DFT results

Nb3W4Mo4, (100) film, about 14 Å thick (on the ordered crystal's own axes) | PBEsol+DMFT | maximum dynamically screened moment of a d shell in the paramagnetic state 0.086 Bohr magnetons | maximum short-time (τ = 0) d-shell moment 1.748 Bohr magnetons | effective mass enhancement 1.049
double perovskite La2NiPtO6(010) surface, t_film = 5.7 Å | PBEsol+DMFT | maximum dynamically screened moment of a d shell in the paramagnetic state 1.112 Bohr magnetons | maximum short-time (τ = 0) d-shell moment 1.431 Bohr magnetons
FeRhS4(010) surface (space group P2_1/c), t_film = 8.2 Å | PBEsol+DMFT | maximum dynamically screened moment of a d shell in the paramagnetic state 0.397 Bohr magnetons | maximum short-time (τ = 0) d-shell moment 1.574 Bohr magnetons | effective mass enhancement 1.548
InCrGaF6 (space group C2), neutral F vacancy (site 3 of 3), 27-atom cell | PBEsol+DMFT | maximum dynamically screened moment of a d shell in the paramagnetic state 3.941 Bohr magnetons | maximum short-time (τ = 0) d-shell moment 3.966 Bohr magnetons
Mn2Cr3AlS8 (space group R-3m), neutral S self-interstitial, periodic cell with 28 atoms | PBEsol+DMFT | maximum dynamically screened moment of a d shell in the paramagnetic state 4.740 Bohr magnetons | maximum short-time (τ = 0) d-shell moment 4.768 Bohr magnetons
Ba2CuO3(100) surface (space group Immm), t_film = 3.8 Å | PBEsol+DMFT | maximum dynamically screened moment of a d shell in the paramagnetic state 0.828 Bohr magnetons | maximum short-time (τ = 0) d-shell moment 0.935 Bohr magnetons
Pt2NiZn (space group I4/mmm), Ir substitutional on Pt, 1 out of 16 | PBEsol+DMFT | maximum dynamically screened moment of a d shell in the paramagnetic state 0.481 Bohr magnetons | maximum short-time (τ = 0) d-shell moment 1.047 Bohr magnetons
FeRh2Al3(110) surface (space group P4/mmm), t_film = 6.2 Å | PBEsol+DMFT | maximum dynamically screened moment of a d shell in the paramagnetic state 1.724 Bohr magnetons | maximum short-time (τ = 0) d-shell moment 2.217 Bohr magnetons
YFeB (space group P4/nmm), (100) surface, 3.5 Å film | PBEsol+DMFT | maximum dynamically screened moment of a d shell in the paramagnetic state 0.362 Bohr magnetons | maximum short-time (τ = 0) d-shell moment 1.730 Bohr magnetons | effective mass enhancement 1.364
Mo2CrPtN (space group P4/mmm), neutral Cr antisite on the Mo site, periodic cell with 30 atoms | PBEsol+DMFT | maximum dynamically screened moment of a d shell in the paramagnetic state 2.680 Bohr magnetons | maximum short-time (τ = 0) d-shell moment 3.151 Bohr magnetons
FeAl2Cd4 (space group C2/m) | PBEsol+DMFT | maximum dynamically screened moment of a d shell in the paramagnetic state 1.026 Bohr magnetons | maximum short-time (τ = 0) d-shell moment 1.939 Bohr magnetons | effective mass enhancement 1.896
YCoAl5 (space group P4/mmm) | PBEsol+DMFT | maximum dynamically screened moment of a d shell in the paramagnetic state 0.037 Bohr magnetons | maximum short-time (τ = 0) d-shell moment 1.317 Bohr magnetons
V5MoFe2 (space group I4/mmm) | PBEsol+DMFT | maximum dynamically screened moment of a d shell in the paramagnetic state 0.288 Bohr magnetons | maximum short-time (τ = 0) d-shell moment 1.859 Bohr magnetons
CaFeNiAs2, (100) film, ~8 Å thick, outermost As replaced by P | PBEsol+DMFT | maximum dynamically screened moment of a d shell in the paramagnetic state 1.194 Bohr magnetons | maximum short-time (τ = 0) d-shell moment 2.022 Bohr magnetons | effective mass enhancement 2.175
CrIr(110) surface (space group P4/mmm), t_film = 9.3 Å | PBEsol+DMFT | maximum dynamically screened moment of a d shell in the paramagnetic state 2.359 Bohr magnetons | maximum short-time (τ = 0) d-shell moment 3.022 Bohr magnetons
CuGeO3 (copper germanate) (space group P2_1/c), (010) surface plane, t_film = 6.8 Å | PBEsol+DMFT | maximum dynamically screened moment of a d shell in the paramagnetic state 0.870 Bohr magnetons | maximum short-time (τ = 0) d-shell moment 0.947 Bohr magnetons
Fe3B2 (space group P4/mbm) | PBEsol+DMFT | maximum dynamically screened moment of a d shell in the paramagnetic state 1.329 Bohr magnetons | maximum short-time (τ = 0) d-shell moment 2.135 Bohr magnetons
L12 Fe3Pt | PBEsol+DMFT | maximum dynamically screened moment of a d shell in the paramagnetic state 2.270 Bohr magnetons | maximum short-time (τ = 0) d-shell moment 2.642 Bohr magnetons
NiPS(010) surface (space group Pca2_1), t_film = 11.0 Å | PBEsol+DMFT | maximum dynamically screened moment of a d shell in the paramagnetic state 0.118 Bohr magnetons | maximum short-time (τ = 0) d-shell moment 1.068 Bohr magnetons | effective mass enhancement 1.217
LaNdNi4Ge2Sb2 (space group Imma) | PBEsol+DMFT | maximum dynamically screened moment of a d shell in the paramagnetic state 0.066 Bohr magnetons | maximum short-time (τ = 0) d-shell moment 0.980 Bohr magnetons | effective mass enhancement 1.225
NiPt (space group P2/m) | PBEsol+DMFT | maximum dynamically screened moment of a d shell in the paramagnetic state 0.426 Bohr magnetons | maximum short-time (τ = 0) d-shell moment 1.067 Bohr magnetons | effective mass enhancement 1.771
Cu2CoCrO4 (space group C2/m), N substitutional on O (next to 3 Co and 1 Cu), 1 out of 16 | PBEsol+DMFT | maximum dynamically screened moment of a d shell in the paramagnetic state 2.870 Bohr magnetons | maximum short-time (τ = 0) d-shell moment 3.027 Bohr magnetons
CrMnIrSi, (110) film, thickness t ≈ 8 Å | PBEsol+DMFT | maximum dynamically screened moment of a d shell in the paramagnetic state 3.561 Bohr magnetons | maximum short-time (τ = 0) d-shell moment 3.723 Bohr magnetons
Zr4Fe3RuCo16 (space group P-43m) | PBEsol+DMFT | maximum dynamically screened moment of a d shell in the paramagnetic state 2.643 Bohr magnetons | maximum short-time (τ = 0) d-shell moment 2.825 Bohr magnetons